Computed values

We ran ωB97X-D3(BJ) on the transition state of the gas-phase protolysis Ru(CH3)Cp(CO)2 + HCl → RuCpCl(CO)2 + CH4 (singlet path, step 1 of 2) and found that its separation of the hydrogen and carbon atoms between which the reaction forms a bond is 1.35 angstrom and its Mayer bond order (MBO) of the H–C bond created during the reaction is 0.41.
We ran r²SCAN+rVV10 on anatase TiO2 ((100) film at +0.5% biaxial strain, space group Imma, the ideal anatase cell's axes) (remark: not checked against measurements) and found that its unit cell parameter a is 3.759 angstrom, its length of lattice vector b is 3.794 angstrom, its unit-cell edge length c is 9.576 angstrom and its V/Z is 34.14 Å³.
We ran transition-state theory on ωB97M-V//r²SCAN+rVV10 on the reaction O-H* + HfCl4 → O-HfCl3* + HCl at a full inhibitor layer of (3-aminopropyl)triethoxysilane (bound by APTES + H* → SiC7H18NO2* + C2H6O; 1.4 per nm²), less one molecule per cell, on amorphous SiO2 film surface with an areal OH density of 4.1/nm² (1.45 nm² surface unit cell, gas-phase pressure of 10 Pa) (remark: not checked against measurements; one patch of a glass that a learned potential made; the slab has a lower form; with estimated vibrations) and found that its Arrhenius activation energy referenced to the adsorbed state at 250 °C is 0.87 eV, its log10 of the first-order rate constant for reaction of the adsorbed species, in s⁻¹, at 250 °C is 4.7, its log10(k_rev/s⁻¹) at 250 °C is 12.4 and its log10 γ (γ = reaction probability per collision) at 250 °C is 0.0.
We ran HSE06 ΔSCF on r²SCAN geometries on the complex formed by a sulfur-site vacancy and chlorine incorporated on the sulfur sublattice in tungstenite (WS2) in P6_3/mmc (2H polytype, at the measured lattice, charge -1, atom: Cl with 3 W at 2.43 to 2.44 Å and 2 S at 3.10 Å, part of the defect) (remark: such values missed their lab check, which had only other elements) and found that its Cl 2p binding energy minus that of chlorine substituting for sulfur in charge state +1 is -1.19 eV.
We ran r²SCAN on an O atom (bonded to 3 In and 1 Ga; 3.69 Å from the defect) at interstitial H (charge +1; as a hydroxyl; nearest metals In at 2.6 Å, Zn at 2.7 Å, In at 2.7 Å, In at 2.7 Å and In at 2.8 Å) in a-InGaZnO (In:Ga:Zn = 2:1:2) (remark: such values missed their lab check; a learned potential made the glass) and found that its ¹⁷O C_Q is 3.73 MHz and its EFG asymmetry parameter η is 0.30.
When Al on Ga's site with added H near the interface of amorphous SiO2 on amorphous InGaZnO4 (2.6 Å into the amorphous InGaZnO4 from interface 1) is calculated with HSE (remark: one site in one model; not checked against measurements), the H binding energy with EF at the valence band edge of a-InGaZnO4 (free-atom reference, positive = bound) is 5.67 eV, the Eb(H) at EF = midgap of a-InGaZnO4 (vs. free H atom, Eb > 0 means bound) is 4.36 eV and the energy gain on capture of a free H atom (positive if bound), Fermi level at the a-InGaZnO4 conduction band minimum is 3.05 eV.
We ran harmonic transition-state theory on r²SCAN+rVV10//rev-vdW-DF2 on the reaction Ir(cod)(Cp)* + O* → Ir(Cp)* + cyclo[CH(O)CH2CH2CHCHCH2CH2CH]* on Ir(211) (cod: 1,5-cyclooctadiene) (remark: the same calculation in rev-vdW-DF2 missed its lab check on barriers; a much lower path may exist; only an estimate, as no saddle converged) and found that its log10(kf/s⁻¹) at 200 °C, per site at unit coverages is -46.8, its log10(kf/s⁻¹) at 300 °C, per site at unit coverages is -36.4, its log10(kf/s⁻¹) at 400 °C, per site at unit coverages is -29.1 and its common logarithm of the rate constant of the back reaction in s⁻¹ per site, at 300 °C and unit coverages is -60.5.
When a Ga atom (bonded to 4 O; 3.62 Å from the defect) at interstitial H (charge -1; as a hydroxyl; nearest metals Zn at 2.5 Å, Ga at 2.6 Å, Zn at 2.6 Å, Zn at 2.6 Å and Zn at 2.6 Å) in amorphous gallium zinc oxide with an atomic Ga:Zn ratio of 1:1 is calculated with HSE06 on r²SCAN geometries (remark: such values missed their lab check; a learned potential made the glass; it may ionize in a larger cell; metals trap two of the electrons, and in HSE06 such forms are almost never as stable as charge +1; includes a lasting rearrangement of the glass), the NQCC C_Q for Ga-71 is -5.1 MHz.
We ran PBE0-D3(BJ)//ωB97X-D3(BJ) on the fragmentation of an isolated TiCl(OH)3 molecule into TiCl(OH)2⁻ and OH upon electron attachment (remark: not checked against measurements; a ground state's spin is unsure) and found that its thermochemical threshold at 0 K is 3.67 eV.
We ran RPBE ΔSCF on r²SCAN+rVV10 geometries on a surface Ru atom (bonded to H, 6 Al and 4 Ru; level with the adsorbate-free surface's top heavy atom) beside reacted (benzene)(1,3-cyclohexadiene)ruthenium (split into C12H13Ru (on Al and Ru) and H (on Ru)) on bare RuAl(110) surface (at a coverage of 1.00/nm²) (remark: its lab check passed, but had no case like this; other products may be lower) and found that its Ru 3d5/2 relative binding energy (substrate line set to zero) is -0.05 eV.
We ran B2GP-PLYP-D3(BJ)//ωB97X-D3(BJ) on gaseous Si(nBu)F3 (name: butyltrifluorosilane) (remark: the ion is at best metastable; a dipole-bound anion wouldn't show in this basis) and found that its EA (adiabatic) is -1.00 eV.
We ran transition-state theory on r²SCAN+rVV10 on the reaction [C5H7O2]* + MoO2Cl2 → Cl* + [C5H7O2]MoO2Cl at a full inhibitor layer of acetylacetone (enol) (bound by Hacac + NH2* → C5H7O2* + NH3; 3.4 per nm²), less one molecule per cell, on amorphous Si3N4 surface with 4.3 NH2 nm⁻² and 4.3 NH nm⁻² (1.16 nm² surface unit cell, gas-phase pressure of 10 Pa) (remark: not checked against measurements; its edge-sharing tetrahedra may be unusually reactive; one patch of a glass that a learned potential made; the slab has a lower form; with estimated vibrations) and found that its log10(A / s⁻¹) for the reaction from the adsorbed state at 400 °C is 13.2 and its log10 of the first-order rate constant for reaction of the adsorbed species, in s⁻¹, at 400 °C is -7.5.